compound	symmetry	case	theory	remark	result	measured
rhombohedral Bi	R-3m	(11-20) surface, 9.1 Å film	AM05	doubtful: it includes the strain energy of another functional's geometry	surface energy 0.3 J/m2	Bi (phase not stated): mean surface energy 0.501 J/m² (509 to 518 K)
Na5C3N6	#229	neutral Na monovacancy (V(Na)) (site 2 of 2), 28-atom supercell	PBE	-	mean outward shift of the defect site's first shell of neighbours 0.196 Å; largest shift of a host atom 0.196 Å	-
LaGe2TaO8	#119	-	MACE-MPA-0 (machine-learned potential)	-	bulk modulus 170 GPa	-
BaCaAl4Ga4	#65	-	PBE	-	formation energy -0.3 eV/atom	-
dicalcium nitride (Ca2N)	#166	(11-20) surface, d_slab = 5.3 Å	PET-OMAD-S (machine-learned potential)	-	surface energy 0.7 J/m2	-
gamma-stannous fluoride	#92	-	HSE06	-	calculated smallest direct gap 4.793 eV	-
Al3As2Sb	#156	(11-20) surface, d_slab = 6.2 Å	vdW-DF2	doubtful: it includes the strain energy of another functional's geometry	surface energy 0.7 J/m2	-
Sc2InGaO6	R3	-	PBE	-	lattice constant a 5.330 Å; lattice constant c 14.38 Å	-